Within DFT-LDA, the (11-20) MnFe2Ni surface [P3m1] (slab thickness = 4.9 Å) is found to have a density of states within about 0.2 eV of the Fermi level of 1.136 states/eV per atom, a spin polarisation near the Fermi level of -53.32 % and a largest spin moment on one atom of 4.167 μB.

Within MS2, TaNbC [P3m1] is found to have a density of states within about 0.2 eV of the Fermi level of 0.267 states/eV per atom.

An atomically thin sheet of NbPdTe2 [P2_1/c] (1L) was studied in rVV10, where its density of states within about 0.2 eV of the Fermi level equals 0.573 states/eV per atom.

Within GGA-PBEsol, the (0 0 1) Ba2NiO4 surface [I4/mmm] (slab thickness = 12.9 Å) is found to have a density of states within about 0.2 eV of the Fermi level of 0.983 states/eV per atom.

the (0 0 1) SrGa2Al surface [Pnma] (slab thickness = 5.7 Å) was studied in WC, where its density of states within about 0.2 eV of the Fermi level equals 0.443 states/eV per atom.

Co4Ni [C2/m] was studied in MS0, where its density of states within about 0.2 eV of the Fermi level equals 0.657 states/eV per atom, its spin polarisation near the Fermi level equals -55.16 % and its largest spin moment on one atom equals 1.745 μB.

Within SOGGA, Co3Ag2Al [C2/m] is found to have a density of states within about 0.2 eV of the Fermi level of 0.861 states/eV per atom, a spin polarisation near the Fermi level of -58.11 % and a largest spin moment on one atom of 1.713 μB.

the (10-10) HfPo surface [P6_3/mmc] (slab thickness = 6.4 Å) was studied in GGA-PBEsol, where its density of states within about 0.2 eV of the Fermi level equals 0.437 states/eV per atom.